N₂O adsorbed on α-cristobalite SiO₂(101) with 2.4 × 10¹⁴ OSiMe3 and 2.4 × 10¹⁴ OH per cm², molecular adsorption, coverage 0.61 nm⁻² by ωB97M-V//r2SCAN+rVV10 (remark: not checked against measurements; one of several forms of this termination; at best metastable, as a reacted form is lower in r2SCAN+rVV10) -> electronic adsorption energy ΔE_ads, exothermic negative -0.38 eV